silicon, In–Ga complex (In_Si–Ga_Si), charge -1, spin 1/2, about C3v symmetry, nucleus: Si with 4 Si at 2.35 to 2.36 Å, 3.65 Å from the atom with the most spin, mean of 3 alike
functional: DD-PBE0 on HSE06 geometries
Voronoi spin population of the atom: 0.032 electrons

4H-SiC (P63mc), F on C's site next to a vacancy of C, 4H polytype, charge +2, spin 1/2, on the quasi-cubic site of C and the quasi-cubic site of C, about C1 symmetry, nucleus: Si with 4 C at 1.88 to 1.89 Å, 6.26 Å from the atom with the most spin
functional: r2SCAN on HSE06 geometries
Voronoi spin population of the atom: 0.014 electrons

baddeleyite-type hafnia, Mo on the Hf site (Mo_Hf), charge +1, spin 1/2, about C1 symmetry, nucleus: Hf with 7 O at 2.04 to 2.28 Å, 3.4 Å from the atom with the most spin
functional: DD-PBE0 on HSE06 geometries
Voronoi spin population of the atom: 0.004 electrons

alpha-quartz silicon dioxide (P3221), H–Zr complex (H_i–Zr_Si), charge 0, spin 1/2, about C1 symmetry, nucleus: Zr with 4 O at 1.93 to 2.19 Å, part of the defect and with the most spin
functional: HSE06 hybrid DFT
remark: this charge is never the stable one
Voronoi spin population of the atom: 0.588 electrons
local s-channel spin population (PAW-sphere projection): 0.083 electrons
l = 1 component of the spin population in the atom's PAW sphere: 0.002 electrons
d contribution to the site's PAW-sphere spin magnetisation: 0.339 electrons
f component of the site's PAW-sphere spin magnetisation: 0.001 electrons